formula & space group & system & method & remark & result \\
\hline
Gd6Zn23 & Fm-3m & - & r²SCAN & - & net magnetic moment 0.00 μB per atom \\
Tl2CdBr2Cl2 & Ama2, No. 40 & (211) surface & r²SCAN+rVV10 & perhaps lowered by a distortion & surface energy 0.28 J/m² \\
ZrNb3C4 & R-3m, No. 166 & - & GGA-PBEsol & - & shear modulus 208 GPa; Young's modulus 506 GPa \\
olivine dilithium tetrachlorozincate & - & - & r²SCAN+rVV10 & - & shear modulus 15 GPa; Young's modulus 38 GPa \\